First-principles data

compound; space group; case; method; result
hexagonal Pt4Sn3Bi2; P63/mmc, hexagonal; -; DFT (r2SCAN); "ρ 12.15 g cm⁻³; ΔE vs. competing phases 48 meV per atom; cohesion energy 4.57 eV per atom; electronic DOS g(E_F) 0.43 per eV per atom"
K2B6H6; Fm-3m; -; DFT (r2SCAN); "ρ 1.46 g cm⁻³; ΔE vs. competing phases 26 meV per atom; cohesion energy 4.13 eV per atom"
Re2Co3Be; P63/mmc; no spin; DFT (r2SCAN); "ρ 14.18 g cm⁻³; cohesion energy 5.52 eV per atom; electronic DOS g(E_F) 1.012 per eV per atom"
cubic Zr8O; Fm-3m, cubic; -; DFT (r2SCAN); "ρ 6.58 g cm⁻³; cohesion energy 5.98 eV per atom; electronic DOS g(E_F) 1.056 per eV per atom"
monoclinic YbMoO4Cl; C2/m, monoclinic; -; DFT (r2SCAN); "ρ 5.18 g cm⁻³; ΔE vs. competing phases -18 meV per atom; cohesion energy 5.45 eV per atom"
Ba2NiTcO6; P63mc; -; DFT (r2SCAN); "ρ 6.51 g cm⁻³; ΔE vs. competing phases -11 meV per atom; cohesion energy 5.42 eV per atom"
tetragonal Cs2TlF5; P4/mmm, tetragonal; -; DFT (r2SCAN); "ρ 4.81 g cm⁻³; ΔE vs. competing phases 30 meV per atom; cohesion energy 3.53 eV per atom"
cubic LiIn3I6; Fm-3m, cubic; -; r2SCAN+rVV10; "ρ 4.92 g cm⁻³; ΔE vs. competing phases 116 meV per atom; cohesion energy 2.44 eV per atom"
CaMgAu5; I-4m2; -; DFT (r2SCAN); "ρ 12.82 g cm⁻³; ΔE vs. competing phases -10 meV per atom; cohesion energy 3.56 eV per atom; electronic DOS g(E_F) 0.32 per eV per atom"
NaMgI3; C2/c; -; DFT (r2SCAN); "ρ 3.58 g cm⁻³; ΔE vs. competing phases 41 meV per atom; cohesion energy 2.60 eV per atom"
CsFeCrF6; Imma; -; r2SCAN+U; "ρ 4.15 g cm⁻³; ΔE vs. competing phases -29 meV per atom"
cubic ScCoCuAl; F-43m, cubic; -; DFT (r2SCAN); "ρ 5.62 g cm⁻³; cohesion energy 4.46 eV per atom; electronic DOS g(E_F) 0.441 per eV per atom"
SmTmO2Cl2; Pmma; -; DFT (PBE); "ρ 6.70 g cm⁻³; ΔE vs. competing phases 39 meV per atom"
monoclinic Cs2Co2Sn3O10; C2/m, monoclinic; -; DFT (r2SCAN); "ρ 6.64 g cm⁻³; ΔE vs. competing phases 73 meV per atom; cohesion energy 4.49 eV per atom"
tetragonal ZrW8Al; P4/m, tetragonal; -; DFT (PBE); "ρ 15.98 g cm⁻³; ΔE vs. competing phases 149 meV per atom; cohesion energy 7.63 eV per atom; electronic DOS g(E_F) 0.61 per eV per atom"
rhombohedral TlScTe2; R-3m, rhombohedral; -; DFT (PBE); "ρ 6.52 g cm⁻³; ΔE vs. competing phases -45 meV per atom; cohesion energy 3.67 eV per atom"